Cs2LiYBr6 (Fm-3m): calculated and measured properties

Lattice constant a: experiment: 11.047 Å (elpasolite (cubic K2NaAlF6 type), powder X-ray diffraction) | calculated: HSE06 11.13 Å
Band gap: experiment: 5.7 eV | calculated: SCAN+rVV10 4.55 eV; PBEsol 3.99 eV; WC 3.93 eV; evGW0@PBEsol 6.73 eV; GW (G₀W₀@r²SCAN) 6.85 eV; PBE0 6.09 eV; SCAN 4.59 eV; LDA 3.83 eV; r2SCAN 4.59 eV; DD-r²SCANH with spin-orbit coupling 6.69 eV; r²SCAN+rVV10 4.53 eV; HSE06 5.28 eV